DFT results

[r2SCAN meta-GGA] InGa3Al4N6P2 in Cm: ΔEf = -0.72 eV/atom
[HSE06 hybrid DFT] Ba5Bi2O2 in C2/m, #12: ΔEf = -1.73 eV/atom